With HSE06+D3, we obtain for (NF₃)(CF₄) [P2₁/c, No. 14] a volume of 15.5 Å³/atom.